Calculated properties

## OsTiPbNaO6 [Cm, No. 8]
r2SCAN meta-GGA results
mean atomic volume: 11.8 Å³/atom